DFT results

compound & symmetry & theory & result \\
\hline
Hg4Pt & Im-3m & PBEsol & ρ(300 K) for 8 nm × 8 nm wire 50.8 micro-ohm cm \\
CsSb4O6I & P6/mmm & rev-vdW-DF2 & density 4.91 g/cc \\
WTa2Te6 & P3m1 & rev-vdW-DF2 & ΔHf -0.22 eV per atom \\
Rb3InP2 & R-3m & r2SCAN+rVV10 & net spin moment 0.00 Bohr magnetons per atom \\
W3Mo4Mn & Im-3m & r2SCAN & density 13.29 g/cc; decomposition energy (negative if stable) 51 meV/atom; cohesive energy (E_coh) 6.16 eV per atom; density of states at the Fermi level 0.51 per eV per atom \\
AlYSi & P-6m2 & r2SCAN & net spin moment 0.00 Bohr magnetons per atom \\
MnSbS2Cl & Pnma & r2SCAN+rVV10 & ΔHf -0.91 eV per atom \\
CsCl-type GaNi & - & r2SCAN, from the optical spectrum & ħω_p (Drude) 7.40 eV \\